Simulation summary

A Zn atom (bonded to 4 O; 3.54 Å from the defect) at interstitial H (charge +1; as a hydroxyl; nearest metals Ga at 2.4 Å, In at 2.7 Å, Ga at 3.3 Å, Zn at 3.5 Å and Ga at 3.7 Å) in low-density a-InGaZnO4 (ρ = 4.75 g/cm³) was studied in DFT (r2SCAN) (remark: not checked against measurements; a learned potential made the glass; without the cell's charged background, about 0.2 eV higher per unit of positive charge; with the core hole its sign may differ), where its initial-state Zn 1s core-level shift (CLS) from the mean Zn binding energy in the defect-free film equals 0.01 eV and its Zn 1s binding energy shift in the initial-state approximation, relative to the same atom without the defect equals -0.05 eV.